RPBE + transition-state theory with a kT/h prefactor run on oxygen vacancy near the a-SiO2/a-InGaZnO4 interface, 2.2 Å into the amorphous InGaZnO4 from interface 2, total charge 0, reaction: the O vacancy + H2 → 2 H on its cations (remark: one path at one site in one model; an end point may not be fully relaxed; the products have a lower arrangement; not checked against measurements) finished: base-10 logarithm of the reverse rate constant (s⁻¹) including zero-point energy at 125 °C = 0.2, base-10 logarithm of the reverse rate constant (s⁻¹) including zero-point energy at 400 °C = 5.7
HISS + transition-state theory with a kT/h prefactor run on Si_3≡Si• centre near the interface of SiO2 on Si0.75Ge0.25(001) strained to Si, 0.8 Å into the Si0.75Ge0.25 from interface 2, total charge 0, reaction: Si• + HF → Si-F + H (remark: one path at one site in one model; the released atom ends up bonded, not free; the products have a lower arrangement; not checked against measurements) finished: base-10 logarithm of the reverse rate constant (s⁻¹) including zero-point energy at 125 °C = -6.1, base-10 logarithm of the reverse rate constant (s⁻¹) including zero-point energy at 400 °C = 1.9
RPBE + transition-state theory with a kT/h prefactor run on Si dangling bond back-bonded to two Si and one O near the interface of the HfO2/SiO2/Si(001) stack, 0.5 Å into the Si from interface 4, the lower (001) face of Si against SiO2, total charge 0, reaction: Si-H + H2S → Si-SH + H2 (remark: one path at one site in one model; the products have a lower arrangement; not checked against measurements) finished: base-10 logarithm of the reverse rate constant (s⁻¹) including zero-point energy at 125 °C = -0.1, base-10 logarithm of the reverse rate constant (s⁻¹) including zero-point energy at 400 °C = 5.4
r2SCAN + transition-state theory with a kT/h prefactor run on oxygen vacancy near the a-Al2O3/a-InGaZnO4 interface, 2.0 Å into the amorphous Al2O3 from interface 2, total charge +2, reaction: H in the O vacancy + H on a nearby anion → the vacancy + H2 (remark: one path at one site in one model; may include a change elsewhere in the stack; an end point may not be fully relaxed; not checked against measurements) finished: base-10 logarithm of the reverse rate constant (s⁻¹) including zero-point energy at 125 °C = 2.8, base-10 logarithm of the reverse rate constant (s⁻¹) including zero-point energy at 400 °C = 7.2
r2SCAN + transition-state theory with a kT/h prefactor run on host O atom near the interface of a-HfO2 on a-InGaZnO4, 0.7 Å into the amorphous HfO2 from interface 2, total charge +1, reaction: O-H → H on another O, sought towards the channel's middle (remark: one path at one site in one model; not checked against measurements) finished: base-10 logarithm of the reverse rate constant (s⁻¹) including zero-point energy at 125 °C = 6.8, base-10 logarithm of the reverse rate constant (s⁻¹) including zero-point energy at 400 °C = 9.5
RPBE + transition-state theory with a kT/h prefactor run on a regular Si-Ge bond near the interface of SiO2 on Ge(001), 0.2 Å into the amorphous SiO2 from interface 2, total charge 0, reaction: Si-Ge + H2 → Si-H + H-Ge (remark: one path at one site in one model; not checked against measurements) finished: base-10 logarithm of the reverse rate constant (s⁻¹) including zero-point energy at 125 °C = 0.8, base-10 logarithm of the reverse rate constant (s⁻¹) including zero-point energy at 400 °C = 6.0
RPBE + transition-state theory with a kT/h prefactor run on Si(110) surface covered with SiO2, Si dangling bond (backed by three Si, a centre of the Pb family) near the interface, 0.7 Å into the Si from interface 2, total charge 0, reaction: Si• + H2O → Si-OH + H (remark: one path at one site in one model; the bonds that change differ from those named; the released atom ends up bonded, not free; the products have a lower arrangement; not checked against measurements) finished: base-10 logarithm of the reverse rate constant (s⁻¹) including zero-point energy at 125 °C = 7.4, base-10 logarithm of the reverse rate constant (s⁻¹) including zero-point energy at 400 °C = 9.9
HISS + transition-state theory with a kT/h prefactor run on oxygen vacancy near the a-HfO2/a-In2O3 interface, 0.7 Å into the amorphous HfO2 from interface 2, total charge 0, reaction: the O vacancy + H2 → 2 H on its cations (remark: one path at one site in one model; the H2 is bound to the site; may include a change elsewhere in the stack; not checked against measurements) finished: base-10 logarithm of the reverse rate constant (s⁻¹) including zero-point energy at 125 °C = -2.8, base-10 logarithm of the reverse rate constant (s⁻¹) including zero-point energy at 400 °C = 3.9
HSE06 + transition-state theory with a kT/h prefactor run on regular Si–Si bond near the Si(001)/Si4O5N2 interface, 0.1 Å into the amorphous Si4O5N2 from interface 2, total charge +1, reaction: Si-H-Si → Si-Si + H on a nearby anion (remark: one path at one site in one model; an end point may not be fully relaxed; more than one step, with one saddle converged; the products have a lower arrangement; not checked against measurements) finished: base-10 logarithm of the reverse rate constant (s⁻¹) including zero-point energy at 125 °C = 2.6, base-10 logarithm of the reverse rate constant (s⁻¹) including zero-point energy at 400 °C = 7.0
HSE06 + transition-state theory with a kT/h prefactor run on a Ga dangling bond (backed by three N) near the interface of Al2O3 on Al0.25Ga0.75N(0001), 0.9 Å into the Al0.25Ga0.75N from interface 1, the Ga face, (0001), of Al0.25Ga0.75N against Al2O3, total charge +1, reaction: Ga-H + H on an anion → bare Ga + H2 (remark: one path at one site in one model; not checked against measurements) finished: base-10 logarithm of the reverse rate constant (s⁻¹) including zero-point energy at 125 °C = 10.3, base-10 logarithm of the reverse rate constant (s⁻¹) including zero-point energy at 400 °C = 11.6
HISS + transition-state theory with a kT/h prefactor run on regular hafnium-oxygen bond near the interface of amorphous HfO2 on amorphous InGaZn4O7, 0.9 Å into the amorphous HfO2 from interface 1, total charge 0, reaction: Hf-O + H2 → Hf-H + H-O (remark: one path at one site in one model; not checked against measurements) finished: base-10 logarithm of the reverse rate constant (s⁻¹) including zero-point energy at 125 °C = 1.2, base-10 logarithm of the reverse rate constant (s⁻¹) including zero-point energy at 400 °C = 6.2
r2SCAN + transition-state theory with a kT/h prefactor run on ordinary bond between two Ge atoms close to where nitrided GeO2 meets the (001) face of germanium, 1.1 Å into the Ge from interface 2, total charge +1, reaction: Ge-H-Ge → Ge-Ge + H on a nearby anion (remark: one path at one site in one model; the products have a lower arrangement; not checked against measurements) finished: base-10 logarithm of the reverse rate constant (s⁻¹) including zero-point energy at 125 °C = -14.3, base-10 logarithm of the reverse rate constant (s⁻¹) including zero-point energy at 400 °C = -3.0